| crystal | space group | system | functional | remark | result |
|---|---|---|---|---|---|
| isolated neutral He–Ba atom pair | - | lowest electronic state found | scalar-relativistic r2SCAN | - | highest occupied orbital energy (3.75 Å apart) -3.14 eV; highest occupied orbital energy (4 Å apart) -3.21 eV |
| a-InGaZnO₄ (low density, 5.24 g/cc) | - | In atom (bonded to 5 O at 2.06 to 2.29 Å), defect-free, quenched sample 3 | LAK on r2SCAN geometries | such values missed their lab check, which had only other elements; a learned potential made the glass | quadrupole coupling C_Q of ¹¹⁵In -273 MHz |
| C40 VSi₂(101̄1)-Si surface, clean and flat | - | cut with its top layer 0.52 Å above the next (Si/V) layer, primitive surface cell | r2SCAN meta-GGA | not checked against measurements | fraction of electrons reflected into another band 0.16 |
| gaseous SnCl2(CO) | - | name: carbonyldichlorotin | ωB97X-D3(BJ) | - | zero-point energy 0.232 eV; lowest harmonic wavenumber 43 cm-1; highest harmonic wavenumber 2282 cm-1 |
| reaction Ni(tmeda)(C2H5)Cl* → Ni(tmeda)(C2H4)Cl* + H* on Al/Ni-terminated NiAl(110) | - | tmeda: tetramethylethylenediamine | rev-vdW-DF2 | - | C-H distance in the transition state (breaking bond) 1.62 Å; magnitude of the transition state's imaginary frequency (rigid slab) 982 cm-1; net Bader charge on the adsorbate in the transition state -0.29 e; zero-point correction to the forward barrier -0.16 eV |
| vacancy-compensated ZrO₂:Y (space group P42/nmc, 12.5 at.% Y on a cation basis, 3.12% of O sites empty, dopants successively filling neighboring cation planes ⊥ b of the polar phase) | - | stress-free, Zr28Y4O62 cell | HSE06 hybrid DFT | the same calculation in r2SCAN+rVV10 missed its lab check; the tetragonal cell is distorted, and is tetragonal only on average | mean static permittivity (at fixed strain) 28.9; lowest principal static permittivity (at fixed strain) 24.0; middle principal static permittivity (at fixed strain) 30.2; highest principal static permittivity (at fixed strain) 32.6 |
| gaseous As4 | - | name: tetraarsenic | ωB97X-D3(BJ) | - | Hirshfeld charge on each As atom 0.00 e |
| β-N₄Si₃ | - | C_Si center, charge +1, spin 1/2, about Cs symmetry, nucleus: N with 2 Si at 1.72 to 1.73 Å, with the most spin | HSE06 hybrid DFT | - | net p spin on the atom (in its PAW sphere) 0.512 electrons |
| one added water molecule (whole or as two hydroxyls) in amorphous In-Ga oxide (In:Ga = 1:2) | - | at a site beside a void where it rests at charge 0 as two hydroxyls, with O bonded to Ga at 1.85 Å, Ga at 1.87 Å, and O bonded to In at 2.18 Å, In at 2.22 Å, Ga at 2.25 Å | HSE06 (relaxed in HSE06) | a learned potential made the glass; not checked against measurements, and a related check on crystals missed; one site in one model | energy as two hydroxyls less that as the whole molecule -0.48 eV |
| WSi2 | I4/mmm | free-standing 0.95 nm diameter [110] nanowire, 24 atoms per repeat, as W8Si16 | r2SCAN meta-GGA | partly reconstructed from the ideal cut | density of states at the Fermi level 0.287 states/(eV atom) |
| a-InGaZnO (In:Ga:Zn = 5:1:3) | - | O atom (bonded to 2 In and 2 Zn; 2.63 Å from the defect) at an O vacancy (charge 0; the missing O was bonded to 4 In; nearest metals In at 1.7 Å, In at 1.9 Å, In at 2.1 Å, In at 2.6 Å and Zn at 3.2 Å) | r2SCAN meta-GGA | such values missed their lab check; a learned potential made the glass; it may ionize in a larger cell | quadrupole coupling C_Q of ¹⁷O 1.43 MHz; field-gradient asymmetry η 0.80 |
| amorphous TiO2 with 4.1 OH per nm² | - | reaction Hf(MeCp)2Me2 → Hf(MeCp)2Me* + Me* (Hf(MeCp)2Me2 = dimethylbis(methylcyclopentadienyl)hafnium), 1.46 nm² cell, gas at 10 Pa | transition-state theory on HSE06-D3(BJ)//r2SCAN+rVV10 | r2SCAN+rVV10 missed its lab check on sticking probabilities; a lower path may exist; one patch of a glass that a learned potential made; the saddle may be that of another motion; with estimated vibrations | log10 of the rate constant of the reaction from the adsorbed state in s⁻¹ (250 °C) 4.1 |
| Rh | Fm3̄m | free-standing (100) slab, 0.76 nm thick,, 4 atomic layers, with 6.9 H atoms/nm² adsorbed in an ordered layer on the top face | RPBE on rescaled r2SCAN geometries | functionals differ widely on its moments | density of states at the Fermi level (per atom of the conductor) 2.27 states/(eV atom) |
| adsorbed Co(CH₂CHCH₂)(CO)₃ on Si-terminated CoSi₂(111) | - | - | RPBE//rev-vdW-DF2 | the same calculation in rev-vdW-DF2 missed its lab check; an adsorbed state has a lower form, perhaps behind a barrier | adsorption energy (negative if bound) 0.29 eV; formation energy (against Co(s), CH4(g), H2O(g) and H2(g)) 9.91 eV |
| C | Fd-3m | Ru on C's site, net spin 0 μB at charge 0 and 1 μB at charge -1 | HSE06 hybrid DFT | such barriers missed their lab check, and real ones can be far lower | Marcus capture barrier (electron capture at charge 0) 0.00 eV |
| initially bare Si0.5Ge0.5(100), with buckled dimers (p(2×2)), after adsorbing 16.3 F per nm² | - | removal of one surface atom as GeF(g), 1.23 nm² cell | RPBE//r2SCAN+rVV10 | not checked against measurements; a rebuilt layer, which a real surface needn't reach; an upper bound; one random arrangement of the alloy | removal energy (at the easiest site found, with any ligands taken from the surface) 2.53 eV |
| uncoated TiN(100) substrate | - | ordered monolayer of the phosphonic acid C11H25O3P (R-PO(OH)2 → RPO3H* + ½ H2, R = undecyl), 3.2 molecules per nm², 2 per cell | BEEF-vdW on rev-vdW-DF2 geometries | not checked against measurements | reaction energy per molecule (from the uncoated surface and the gas, negative if favourable) -3.31 eV; work function of the uncoated surface 3.14 eV |
| alpha-quartz O₂Si | - | Hᵢ center, net spin 1 μB at charge 0 and 0 μB at charge -1 | r2SCAN meta-GGA | one charge is never the lowest (negative U); such energies were too low in their lab check | vertical emission energy if radiative (electron capture at charge 0) 0.13 eV; vertical photoionization energy (electron release from charge -1) 5.16 eV; vertical emission energy if radiative (hole capture at charge -1) 1.45 eV; vertical photoionization energy (hole release from charge 0) 6.47 eV |
| 3C-SiC | F-43m | In on C's site | r2SCAN with HSE06 band edges | an unsure finite-size correction; this method missed its lab check | transition level above valence band (+3/+2) 0.56 eV; transition level below conduction band (+3/+2) 1.67 eV |
| gas-phase reaction HfI4 + cyclo[OSiH2OSiH2OSiH2] → Hf(OSiH2OSiH2OSiH2I)I3 | - | second reactant: a molecular model of a siloxane ring of three Si; surface modeled: silica | ωB97M-V//ωB97X-D3(BJ) | not checked against measurements | activation enthalpy at 298 K (from separated reactants, singlet path) 53.4 kJ/mol |
| polar orthorhombic (Pca21) Hf0.5Zr0.5O2 with Ga on 6.25% of the cation sites and compensating vacancies on 1.56% of the O sites | - | (111) film at -1% biaxial strain, one quasi-random Hf15Zr15Ga2O63 cell, single domain, axis 1 the long one and 3 along the polarization as counted from fluorite | DFT-LDA | not checked against measurements | elastic constant C44 76 GPa; elastic constant C55 70 GPa; elastic constant C66 112 GPa |
| gas-phase reaction GaEt3(NHMe2) → GaEt3 + HNMe2 | - | - | a collision-limit estimate on ωB97M(2)//PBE0-D3(BJ) | not checked against measurements | log10 of an upper bound on the high-pressure rate constant in s⁻¹ (200 °C) 9.1; log10 of an upper bound on the high-pressure rate constant in s⁻¹ (300 °C) 10.7; log10 of an upper bound on the high-pressure rate constant in s⁻¹ (400 °C) 11.8 |
| P21/c HfO₂ with 6.25% of the cations replaced by Dy, charge-balanced by O vacancies at 1.56% site concentration | - | stress-free, one quasi-random Hf30Dy2O63 cell | r2SCAN+rVV10 | not checked against measurements | mean optical permittivity 4.51 |
| ordered Hf₀.₅Zr₀.₅O₂ | Pc | Hᵢ-Si_Hf, polar orthorhombic phase, Hf and Zr in alternate (001) planes, charge +1, atom: O with 1 Hf at 2.01 Å and 2 Zr at 2.03 to 2.13 Å, 1.9 Å from the defect | r2SCAN ΔSCF | such values missed their lab check | core-level O 1s binding-energy shift (relative to the same site in the perfect crystal) -0.37 eV; core-level O 1s binding-energy shift (relative to the mean over O's sites in the perfect crystal) -0.14 eV; initial-state part of the O 1s shift (relative to the same site in the perfect crystal) -0.40 eV; final-state (screening) part of the O 1s shift (relative to the same site in the perfect crystal) 0.03 eV |
| Mo₅Si₃ | I4/mcm | hop of a host Mo atom into an adjacent Mo vacancy, 2.86 Å jump with fractional vector 0, 0.15, -0.5, from the 16k Mo site to an equivalent one | r2SCAN meta-GGA | not checked against measurements | energy barrier 2.92 eV |
| 5-atom Mo nucleus on a Cu(100) substrate | - | unreacted with the surface | r2SCAN+rVV10 | this method missed its lab check; rests on an intact structure that is metastable against reacting with the surface; the program warned about an electronic state | energy of the heaped or upright form less the flat-lying form -0.04 eV |
| Al₃O₃N in the amorphous state | - | reaction Al-O + H2O → Al-OH + H-O of one molecule with one Al-O bond, at one 1.77 Å bond picked for a low product, with the attacked Al bonded to 3 O and 1 N, and the leaving O to 3 Al at angles of 92° and 134° to the bond | r2SCAN+rVV10 | this method missed its lab check on reaction energies; a learned potential made the glass; other bonds change too; the search is unsure in glasses with a metal; the molecule splits at another bond first | free energy of reaction (each gas at 1 bar, 25 °C) -0.41 eV; free energy of reaction (each gas at 1 bar, 400 °C) 0.26 eV; free energy of reaction (each gas at 1 bar, 900 °C) 1.12 eV |
| CH₃CHCHC(ads) → CH₃CCHC(ads) + H(ads) on IrAl(110) with mixed Al/Ir termination | - | - | r2SCAN+rVV10//rev-vdW-DF2 | the same calculation in rev-vdW-DF2 missed its lab check | activation barrier from the adsorbed reactant 0.99 eV |
| the gas-phase dissociative electron attachment e⁻ + HfF4(OH2) → HfF3(OH2) + F⁻ | - | - | r2SCAN-D4//ωB97X-D3(BJ) | not checked against measurements | thermochemical threshold energy at 0 K 3.66 eV |
| gas-phase oxidative-addition pathway from CoCl₂ + H₂ to CoH₂Cl₂ | - | - | ωB97X-D3(BJ) | a species has a lower, rearranged form; a species is a high-lying doublet, not what would really form | H-H distance (broken bond, in the product) 2.12 Å; H-H Mayer bond order (broken bond, in the product) 0.00; Co-H distance (new bond in the product) 1.42 Å; Co-H Mayer bond order (new bond in the product) 0.88; Hirshfeld charge on the Co in the product 0.23 e |
| reaction Ru(C6H6)(chd)* → Ru(cyclo[CCHCHCHCHCH])(chd)* + H* on Ru(0001) precovered with 5.0 O per nm² | - | 1.59 nm² cell, chd: 1,3-cyclohexadiene | harmonic transition-state theory on rev-vdW-DF2 | this method missed its lab check on clean surfaces' barriers; any barrier to entering the layer is left out; may be too fast, as any rise to the separated fragments isn't counted | log10 of the reaction probability per collision from the gas (300 °C, if the layer doesn't block it) 0.0 |
| Co(0001) (clean surface) | - | reaction [C4H7O]* + HfCl4 → Cl* + [C4H7O]HfCl3* at a full inhibitor layer of butanal (bound by butanal → C4H7O* + ½ H2; 6.1 per nm²), less one molecule per cell,, 1.47 nm² cell | r2SCAN+rVV10 | not checked against measurements; the reference layer relaxed to a lower form | reaction energy (from the separated reactants to the adsorbed products) -1.18 eV |